Simulation summary

Ba4Sn2Sb5 (space group P2/m, no. 10), fixed Ba4Sn2Bi5 cell by HISS -> calculated band gap 0.00 eV
C6H4N2O4 (space group P21/c, no. 14) by rVV10 -> calculated band gap 2.24 eV
V2CrN (space group P63/mmc, no. 194) by HSE06 -> calculated band gap 0.00 eV
Ru3Ni3Ge2Si2 (space group Cm, no. 8), +1% biaxial strain parallel to (010), zero out-of-plane strain by HSE06 -> calculated band gap 0.00 eV
Fe2Al (space group P-3m1, no. 164) by HSE06 -> calculated band gap 0.00 eV
Mg2Pt4AlGa3 (space group C2, no. 5) by LDA -> calculated band gap 0.00 eV
Li7Mn5O12 (space group P2/m), -3% biaxial strain in the (100) plane, other dimensions held by HSE06 -> calculated band gap 0.00 eV
Hf2CAs (space group P63/mmc, no. 194), under biaxial strain of +1% in the (0001) plane by HSE06 -> calculated band gap 0.00 eV
nickel chlorostannate (NiSnCl6) (space group R-3, no. 148) by PBEsol+DMFT -> calculated band gap 2.55 eV
C5As4 (space group R3c, no. 161) by MN12-SX -> calculated band gap 2.74 eV
Pb2Mg2SSe3 (space group P4mm, no. 99) by HSE06 -> calculated band gap 1.48 eV
h-zirconium ruthenium phosphide, under biaxial strain of -0.5% in the (11-20) plane by PBEsol -> calculated band gap 0.00 eV [lab value: unstrained ZrRuP (hexagonal ZrRuSi type (ordered Fe2P), P-62m): band gap = 0 eV (a metal, no gap)]